Calculated properties

TaAsSe (space group Pbcm) by PBEsol => Debye temperature from elastic constants 299.1 K
trigonal Hf2SnPtSe8 (space group P3m1), using the Hf2SnPtS8 cell parameters by r²SCAN+rVV10 (remark: without LO-TO splitting) => maximum zone-center phonon frequency (no LO-TO splitting) 286 cm-1